Task: estimate the DFT-HSE06 result for iron substituting for copper in cubic CaCu$_{6}$O$_{8}$ [Fm-3m, No. 225] (1 in 24) (remark: doubtful: the cells may be in different spin or electronic states, so their differences needn't come from the stated change).
Answer: DOS near E$_{F}$ (about ±0.4 eV) 0.003 states/eV per atom

Task: estimate the DFT-HSE06 result for Sn substituting for Ti in CaTi2O4 [Cmcm] (1 in 12).
Answer: DOS near E$_{F}$ (about ±0.4 eV) 0.063 states/eV per atom

Task: estimate the DFT-HSE06 result for Ta5Ti3C8 [C222].
Answer: DOS near E$_{F}$ (about ±0.4 eV) 0.236 states/eV per atom

Task: estimate the DFT-PBEsol result for a neutral silicon vacancy defect in orthorhombic GeLa$_{5}$Si$_{2}$ [Fmmm, No. 69] (32-atom cell).
Answer: DOS near E$_{F}$ (about ±0.4 eV) 1.085 states/eV per atom